Computed values

At the r²SCAN + harmonic transition-state theory level, sulfur diffusing interstitially in cubic Ni3Si in Pm-3m (p(H2S) = p(H2) = 1 bar, assuming a dilute solution and no compound formation) (remark: not checked against measurements; the small cell strains the interstitial, raising its energy; the small cell strains the saddle, raising its energy; one hop wasn't confirmed by a DFT saddle, so a barrier may be higher) shows a log10 permeability in atoms/(m·s) at 100 °C of -45.9, a log10 permeability in atoms/(m·s) at 400 °C of -16.6 and a log10 permeability in atoms/(m·s) at 800 °C of -2.9. At the PBEsol + harmonic transition-state theory on rescaled r²SCAN geometries and vibrations level, bromine diffusing interstitially in cubic NW in Pm-3m (Br on the N sublattice in equilibrium, displaced N ejected, ambient 1 bar of Br2, dilute-limit, compound formation neglected) (remark: not checked against measurements; the lowest interstitial has a host atom off its site, which may take a high barrier to reach; in the undisturbed crystal it would dissolve less, bind to vacancies much more strongly and perhaps move faster; the small cell strains the interstitial, raising its energy; one saddle of the network is mostly a move of host atoms, with an assumed prefactor; a lower path may have been missed) shows a log10 permeability in atoms/(m·s) at 100 °C of -108.9, a log10 permeability in atoms/(m·s) at 400 °C of -52.9 and a log10 permeability in atoms/(m·s) at 800 °C of -26.9. According to r²SCAN + harmonic transition-state theory, chlorine diffusing interstitially in tetragonal Si2W in I4/mmm (fastest direction, in the (001) plane, at 1 bar Cl2, assuming a dilute solution and no compound formation) (remark: not checked against measurements) has a log10 permeability in atoms/(m·s) at 100 °C of -123.8, a log10 permeability in atoms/(m·s) at 400 °C of -60.8 and a log10 permeability in atoms/(m·s) at 800 °C of -31.5.